DFT results

At the HSE06 level, a Coᵢ center in silicon (charge +1, spin 1, about Td symmetry, nucleus: Co with 10 Si at 2.42 to 2.74 Å, part of the defect and with the most spin) (remark: transition-metal guests' couplings missed their lab check; the orbital term is left out, and may be large) shows an isotropic HFC a_iso for cobalt-59 of -123 MHz and an axial hyperfine interaction constant b for Co-59 (A∥ = a + 2b) of 0.00 MHz. According to r2SCAN on HSE06 geometries, a Co_Zn center in zinc oxide (charge +1, spin 2, about Cs symmetry, nucleus: Co with 4 O at 1.86 to 1.89 Å, part of the defect and with the most spin) (remark: transition-metal guests' couplings missed their lab check; the orbital term is left out, and may be large; in a test radical the isotropic part was over 25% off the all-electron value) has an isotropic HFC a_iso for cobalt-59 of -128 MHz and an axial hyperfine interaction constant b for Co-59 (A∥ = a + 2b) of 39.4 MHz. According to PBEsol on HSE06 geometries, a Co_In center in bixbyite indium oxide in Ia3̄ (charge 0, spin 2, on the In site with 6 O at a mean 2.18 Å, about S6 symmetry, nucleus: Co with 6 O at 2.06 to 2.08 Å, part of the defect and with the most spin) (remark: transition-metal guests' couplings missed their lab check; the orbital term is left out, and may be large) has an isotropic HFC a_iso for cobalt-59 of -130 MHz and an axial hyperfine interaction constant b for Co-59 (A∥ = a + 2b) of -38.5 MHz. At the PBEsol on HSE06 geometries level, Co on Ga's site in β-Ga2O3 in C2/m (charge +1, spin 1/2, on the Ga site with 6 O at a mean 2.00 Å, about Cs symmetry, nucleus: Co with 6 O at 1.84 to 1.95 Å, part of the defect and with the most spin) (remark: transition-metal guests' couplings missed their lab check; the orbital term is left out, and may be large) shows an isotropic HFC a_iso for cobalt-59 of -99.9 MHz and an axial hyperfine interaction constant b for Co-59 (A∥ = a + 2b) of -124 MHz. According to PBEsol on HSE06 geometries, interstitial Co in monoclinic HfO2 in P21/c (charge 0, spin 1/2, about C1 symmetry, nucleus: Co with 4 O at 1.92 to 2.16 Å and 5 Hf at 2.60 to 2.75 Å, part of the defect and with the most spin) (remark: transition-metal guests' couplings missed their lab check; the orbital term is left out, and may be large) has an isotropic HFC a_iso for cobalt-59 of 10.1 MHz and an axial hyperfine interaction constant b for Co-59 (A∥ = a + 2b) of 135 MHz. At the HSE06 level, Co on Ga's site in wurtzite GaN in P63mc (charge 0, spin 2, about Cs symmetry, nucleus: Co with 4 N at 1.94 to 1.96 Å, part of the defect and with the most spin) (remark: transition-metal guests' couplings missed their lab check; the orbital term is left out, and may be large) shows an isotropic HFC a_iso for cobalt-59 of -133 MHz and an axial hyperfine interaction constant b for Co-59 (A∥ = a + 2b) of 44.5 MHz.